Crystal	Space group	System	Theory	Surface energy per unit area [J m-2]
(111) La2In3Sn3 surface	P4mm, tetragonal	-	r2SCAN	0.7
(331) ZrNbRh6 surface	Fm-3m, cubic	-	r2SCAN	2.6
(111) LiCaMgSiN3 surface	C2/m, monoclinic	-	r2SCAN	1.4
(131) Co2AlB2 surface	Cmmm, orthorhombic	-	r2SCAN	1.9
(11-1) SrP3 surface	C2/m, monoclinic	-	r2SCAN	0.7
(01-18) Ti3MoC4 surface	R-3m, rhombohedral	-	r2SCAN	1.6
Sc4ZrN5	Immm	(105) surface	r2SCAN	1.4
(102) Mg2HgCdSe4 surface	I-42m, tetragonal	-	r2SCAN	0.4
(010) In3AsP2 surface	Imm2, orthorhombic	-	r2SCAN	0.7
CaZnSn2As4	I-4	(112) surface	r²SCAN+rVV10	0.6
Cs3Ta(O2)4	I-42m	(101) surface	r2SCAN	0.3
Bi14MoO24	P1	(112) surface	r2SCAN	0.2
(11-2) Mo3Al4Si2 surface	C2, monoclinic	-	r2SCAN	2.1
(01-12) Li3MgAu2 surface	P-3m1, trigonal	-	r2SCAN	0.8
Cd2Si2AsP3	C2	(210) surface	r2SCAN	0.8
(11-21) Sr5Si7 surface	P-62m, hexagonal	-	r²SCAN+rVV10	0.7